First-principles data

K₃MgBiCN₂ (P3m1, no. 156) by HSE06 with spin-orbit coupling → HSE06 VBM valley splitting 0.000 meV, relative weight of the Rashba component in the HSE06 conduction-band-edge spin texture 0.00 %, proportion of Rashba-type spin texture at the VB edge calculated with HSE06 0.00 %